Computed values

Task: estimate the PBEsol result for Mg4AuSn in R-3m.
Answer: density of electronic states g(E) within roughly 0.4 eV on either side of the Fermi level 0.376 states/eV per atom

Task: estimate the r2SCAN result for V9Mo in C2/m.
Answer: density of electronic states g(E) within roughly 0.4 eV on either side of the Fermi level 1.431 states/eV per atom

Q: What does rVV10 give for Ta incorporated on the Pu sublattice (TaPu) in C15 PuIr2 (1 out of 8)?
A: The density of electronic states g(E) within roughly 0.4 eV on either side of the Fermi level is 2.127 states/eV per atom, the degree of spin polarisation around EF is 65.44 %, the net magnetic moment of the simulation cell (spin only) is 34.07 Bohr magnetons and the maximum atom-resolved spin moment is 4.883 Bohr magnetons.

Task: estimate the r2SCAN+rVV10 result for Cr substituting for V in VPd2Cu in Fmmm (1 in 8).
Answer: density of electronic states g(E) within roughly 0.4 eV on either side of the Fermi level 0.665 states/eV per atom, degree of spin polarisation around EF -2.56 %, net magnetic moment of the simulation cell (spin only) 1.011 Bohr magnetons and maximum atom-resolved spin moment 3.444 Bohr magnetons